Computed values

crystal; space group; case; method; remark; conduction-band effective mass [m_0]
CaMgTi₂O₆; I4̄2m, #121; -; PBEsol; doubtful; 1.12
MgCdTe2; P3m1; +1.5% biaxial strain in the (0001) plane, other dimensions held; PBEsol; -; 0.11